Computed values

With r2SCAN on HSE06 geometries, we obtain for bismuth on a lattice site complexed with a native silicon interstitial in silicon (Si) (charge 0, spin 1/2, about Cs symmetry, nucleus: Si with 3 Si at 2.29 to 2.34 Å and 1 Bi at 2.53 Å, part of the defect, 2.53 Å from the atom with the most spin) (remark: the isotropic part lacks core polarization) an isotropic ²⁹Si hyperfine coupling a of 4.63 MHz and an axial ²⁹Si hyperfine coupling b (A∥ = a + 2b) of -1.34 MHz.
With r2SCAN on HSE06 geometries, we obtain for Al on Si's site next to Be on Si's site in 4H-SiC in P63mc (4H polytype, charge 0, spin 1/2, on the hexagonal site of Si and the quasi-cubic site of Si, about Cs symmetry, nucleus: Si with 4 C at 1.87 to 1.91 Å, 1.87 Å from the atom with the most spin, mean of 2 alike) (remark: the ground state is unsure; may be spin-contaminated; the isotropic part lacks core polarization) an isotropic ²⁹Si hyperfine coupling a of 17.9 MHz and an axial ²⁹Si hyperfine coupling b (A∥ = a + 2b) of -0.48 MHz.
Calculations on a germanium substitutional on silicon complexed with a magnesium substitutional on silicon in beta-silicon nitride (charge -1, spin 1/2, about Cs symmetry, nucleus: Si with 4 N at 1.72 to 1.74 Å, 3.41 Å from the atom with the most spin, mean of 2 alike) with HSE06 hybrid DFT (remark: the isotropic part lacks core polarization) yield an isotropic ²⁹Si hyperfine coupling a of 3.66 MHz and an axial ²⁹Si hyperfine coupling b (A∥ = a + 2b) of -0.43 MHz.
Calculations on a nitrogen antisite on the oxygen site complexed with an oxygen antisite on the nitrogen site in disilicon dinitride oxide (Si2N2O) in Cmc2_1, orthorhombic (charge +1, spin 1/2, about C1 symmetry, nucleus: Si with 4 N at 1.70 to 1.72 Å, 1.7 Å from the atom with the most spin) with HSE06 hybrid DFT (remark: the isotropic part lacks core polarization) yield an isotropic ²⁹Si hyperfine coupling a of 29.7 MHz and an axial ²⁹Si hyperfine coupling b (A∥ = a + 2b) of -0.92 MHz.